Calculated properties

tetragonal Hf$_{2}$Ir$_{4}$InSn in P4/mmm, No. 123 by Meep, on r²SCAN -> dense-line contrast of the mask 93.6 %, reticle-induced offset in best focus between two pitches 7.3 nm
monoclinic Ni$_{4}$SiB in Pm, No. 6 by DFT-r2SCAN -> formation energy from the elements -0.40 eV atom⁻¹
triclinic Zn$_{16}$Zr$_{15}$TiN$_{32}$ in P1, No. 1 by DFT-r2SCAN -> shear modulus of elasticity 36 GPa, elastic modulus 99 GPa
W5IrC4 in P-6m2 by DFT-r2SCAN -> cell volume per atom 11.4 Å3/atom
BaSr3Mn4O12 in P-3m1 by r²SCAN+U -> formation energy from the elements -2.54 eV atom⁻¹
WSi2 in P2/m by DFT-r2SCAN -> crystal density 9.92 g/cc, energy relative to the most stable decomposition products 27 meV per atom, cohesive energy 6.05 eV atom⁻¹, Fermi-level density of states 0.04 per eV per atom [measured: WSi2 (MoSi2 type (C11b), I4/mmm): density = 9.75 g/cm³ (X-ray density)]
trigonal LiBa$_{6}$ScTe$_{4}$S$_{6}$ in P$\bar{3}$, No. 147 by r²SCAN+rVV10 -> cell volume per atom 30.1 Å3/atom
trigonal YCuZnAsP in P3m1, No. 156, (01$\bar{1}$1) surface plane by DFT-r2SCAN -> E$_{surf}$ 0.60 J/m^2